compound & space group & system & method & remark & result \\
\hline
CoF$_{6}$Si & R-3 & - & r2SCAN+U & - & ΔE$_{hull}$ 0.0 meV per atom; density ρ 3.75 g/cc \\
F$_{18}$InSb$_{3}$ & P-3c1 & - & r2SCAN+rVV10 & - & single-axis rms displacement u$_{rms}$ (In, 0 K) 0.038 angstrom; single-axis rms displacement u$_{rms}$ (Sb, 0 K) 0.038 angstrom; single-axis rms displacement u$_{rms}$ (F, 0 K) 0.068 angstrom \\
β-B$_{2}$CaH$_{8}$ & P4$_{2}$/m & - & r2SCAN & - & position of the strongest infrared absorption band 2440 cm-1; band strength A of the most intense IR absorption 980 km/mol; total infrared absorption intensity 3879 km/mol; highest infrared-active longitudinal optical mode frequency 2477 cm-1 \\
Ir$_{3}$Si & I4/mcm & - & r2SCAN & - & (s$_{11}$ + s$_{12}$) at T = 0 K 2.04 1/TPa; s$_{13}$(0 K) -0.89 1/TPa; s$_{33}$(0 K) 2.63 1/TPa \\
Ba$_{6}$Nb$_{2}$O$_{11}$ & P1 & - & r2SCAN & - & highest infrared-active longitudinal optical mode frequency 756 cm-1 \\
BiInSe$_{3}$ & R3m & - & r2SCAN+SOC & The undoped crystal's own electrons and holes change the coefficient by 10 μV/K or more up to 10¹⁸ per cm³ at 600 K and up to 10¹⁹ at 900 K, and the second set's often at heavier doping and lower temperature too. Those values hang on the gap, and on giving electrons and holes the same relaxation time. r2SCAN usually makes a gap too narrow. HSE06 gives these bands a gap of 0.64 eV & intrinsic carrier concentration at 300 K 3.5e+14 cm^-3; intrinsic carrier concentration at 600 K 1.5e+17 cm^-3; intrinsic carrier concentration at 900 K 1.8e+18 cm^-3 \\
Ga$_{2}$S$_{3}$SeZn & P1 & - & r2SCAN & signs depend on the cell's orientation & piezoelectric stress constant (e$_{11}$) 0.03 C/m²; piezoelectric stress constant (e$_{12}$) 0.01 C/m²; piezoelectric stress constant (e$_{13}$) 0.01 C/m²; piezoelectric stress constant (e$_{14}$) -0.09 C/m²; piezoelectric stress constant (e$_{15}$) -0.04 C/m²; piezoelectric stress constant (e$_{16}$) 0.01 C/m² \\
NaBa2ReO6 & Fm-3m & electrons & HSE06+SOC & - & S (900 K, doping 1e+18 cm⁻³) -736 uV/K; S (900 K, doping 1e+19 cm⁻³) -537 uV/K; S (900 K, doping 1e+20 cm⁻³) -340 uV/K; S (900 K, doping 1e+21 cm⁻³) -149 uV/K \\
Al$_{2}$InP$_{3}$ & Cc & - & r2SCAN & without LO-TO splitting & highest phonon wavenumber at q = 0 (without LO–TO splitting) 443 cm-1 \\
CoPPd & P4/nmm & negative charge carriers (e⁻) & r2SCAN+SOC & The undoped crystal's own electrons and holes change the coefficient by 10 μV/K or more up to 10²¹ per cm³ at 300 K, up to 10²¹ at 600 K and up to 10²¹ at 900 K, and the second set's often at heavier doping and lower temperature too. Those values hang on the overlap, and on giving electrons and holes the same relaxation time. r2SCAN can close a real gap. HSE06 gives these bands no gap & S (600 K, doping 1e+18 cm⁻³) -37 uV/K; S (600 K, doping 1e+19 cm⁻³) -38 uV/K; S (600 K, doping 1e+20 cm⁻³) -39 uV/K; S (600 K, doping 1e+21 cm⁻³) -47 uV/K \\
Ag$_{5}$Cl$_{2}$PS$_{4}$ & Amm2 & - & r2SCAN & - & high-frequency dielectric constant ε$_{∞}$ 5.70; ionic dielectric constant 6.90; optical index n 2.39; birefringence δ 0.126; below-bandgap Fresnel reflectance 0.168; electronic polarizability 37.7 Å³ per formula unit \\
Ba$_{2}$Ca$_{2}$OSb$_{2}$ & I4/mmm & hole transport & HSE06+SOC & - & (PF/τ)_max (900 K, abs(S) ≥ 100 μV/K) 14 ×10¹⁰ W/(m K² s) \\
La$_{2}$O$_{4}$Sr & Fd-3m & - & r2SCAN & - & single-axis rms displacement u$_{rms}$ (Sr, 0 K) 0.041 angstrom; single-axis rms displacement u$_{rms}$ (La, 0 K) 0.034 angstrom; single-axis rms displacement u$_{rms}$ (O, 0 K) 0.062 angstrom \\
O$_{6}$Sr$_{3}$W & P2$_{1}$/c & - & HSE06 & - & high-frequency dielectric constant ε$_{∞}$ 3.73; optical index n 1.93; birefringence δ 0.025; below-bandgap Fresnel reflectance 0.101; electronic polarizability 16.8 Å³ per formula unit \\
clinopyroxene O$_{3}$SiZn & C2/c & hole transport & r2SCAN+SOC & - & S (600 K, doping 1e+18 cm⁻³) 813 uV/K; S (600 K, doping 1e+19 cm⁻³) 615 uV/K; S (600 K, doping 1e+20 cm⁻³) 418 uV/K; S (600 K, doping 1e+21 cm⁻³) 227 uV/K \\
ordered AgTe$_{0.5}$Se$_{0.5}$S & Cc & - & r2SCAN and r2SCAN+rVV10 & - & highest infrared-active longitudinal optical mode frequency 353 cm-1 \\
C$_{16}$H$_{16}$CdO$_{10}$S & C2 & negative charge carriers (e⁻) & HSE06+SOC & The electrons are so heavy that they may hop rather than move in bands, which the calculation assumes & S (900 K, doping 1e+18 cm⁻³) -744 uV/K; S (900 K, doping 1e+19 cm⁻³) -545 uV/K; S (900 K, doping 1e+20 cm⁻³) -346 uV/K; S (900 K, doping 1e+21 cm⁻³) -134 uV/K \\
BaSrMgS3 & Pnma & - & r2SCAN+rVV10 & - & Ba a-axis RMS displacement at 298 K 0.096 angstrom; b-axis RMS displacement of Ba at 298 K 0.096 angstrom; r.m.s. amplitude of thermal vibration of Ba along the c-axis at T = 298 K 0.098 angstrom; Sr a-axis RMS displacement at 298 K 0.100 angstrom; b-axis RMS displacement of Sr at 298 K 0.093 angstrom; r.m.s. amplitude of thermal vibration of Sr along the c-axis at T = 298 K 0.105 angstrom \\
F$_{12}$K$_{2}$OZr$_{3}$ & R-3m & - & r2SCAN & - & position of the strongest infrared absorption band 470 cm-1; band strength A of the most intense IR absorption 1280 km/mol; total infrared absorption intensity 6863 km/mol; highest infrared-active longitudinal optical mode frequency 688 cm-1 \\
Ba$_{2}$O$_{6}$SbTb & Fm-3m & hole transport & HSE06 & - & maximum S²σ/τ at 300 K 34 ×10¹⁰ W/(m K² s); maximum S²σ/τ at 600 K 59 ×10¹⁰ W/(m K² s); maximum S²σ/τ at 900 K 69 ×10¹⁰ W/(m K² s) \\
P$_{3}$ScZn$_{3}$ & P6$_{3}$/mmc & - & r2SCAN+SOC & The undoped crystal's own electrons and holes change the coefficient by 10 μV/K or more up to 10¹⁹ per cm³ at 600 K and up to 10²⁰ at 900 K, and the second set's often at heavier doping and lower temperature too. Those values hang on the gap, and on giving electrons and holes the same relaxation time. r2SCAN usually makes a gap too narrow. HSE06 gives these bands a gap of 0.74 eV & thermoelectric power of the undoped crystal at 300 K with density-of-states scattering 500 uV/K; thermoelectric power of the undoped crystal at 600 K with density-of-states scattering 262 uV/K; thermoelectric power of the undoped crystal at 900 K with density-of-states scattering 174 uV/K \\
SnTe$_{4}$Zn$_{2}$ & P-42m & 300 K & r2SCAN+rVV10 & - & wavenumber below which modes carry 50% of the heat in a polycrystal with 100 nm grains 40 cm-1; wavenumber below which modes carry 90% of the heat in a polycrystal with 100 nm grains 74 cm-1 \\
Ge3Te2Se & C2/m & - & r2SCAN+SOC & The undoped crystal's own electrons and holes change the coefficient by 10 μV/K or more up to 10¹⁸ per cm³ at 300 K, up to 10¹⁹ at 600 K and up to 10²⁰ at 900 K, and the second set's often at heavier doping and lower temperature too. Those values hang on the gap, and on giving electrons and holes the same relaxation time. r2SCAN usually makes a gap too narrow. HSE06 gives these bands a gap of 0.31 eV & undoped electrical conductivity over relaxation time at 300 K 0.42 ×10¹⁸ per Ω m s; undoped electrical conductivity over relaxation time at 600 K 3.0 ×10¹⁸ per Ω m s; undoped electrical conductivity over relaxation time at 900 K 9.1 ×10¹⁸ per Ω m s \\
Se$_{3}$Zr & Cmcm & hole transport & r2SCAN+SOC & The undoped crystal's own electrons and holes change the coefficient by 10 μV/K or more up to 10¹⁹ per cm³ at 600 K and up to 10²⁰ at 900 K, and the second set's often at heavier doping and lower temperature too. Those values, of which some even have their sign reversed, hang on the gap, and on giving electrons and holes the same relaxation time. r2SCAN usually makes a gap too narrow. HSE06 gives these bands a gap of 0.91 eV & S (300 K, doping 1e+18 cm⁻³) 542 uV/K; S (300 K, doping 1e+19 cm⁻³) 345 uV/K; S (300 K, doping 1e+20 cm⁻³) 155 uV/K; S (300 K, doping 1e+21 cm⁻³) 50 uV/K \\